Simulation summary

formula & symmetry & system & functional & energy difference ΔE with respect to the P3m1 arrangement having 40% dissimilar-atom pairs [meV/atom] \\
\hline
trigonal ordered CdS$_{0.25}$Se$_{0.5}$Te$_{0.25}$ & P3m1 & P3m1 atomic arrangement with 30% mixed pairs & PBEsol & 0.269 \\
trigonal ordered In$_{0.5}$Ga$_{0.25}$Al$_{0.25}$N & P3m1 & P3m1 atomic arrangement with 20% mixed pairs & PET-OMat-S (machine-learned potential) & 3.548 \\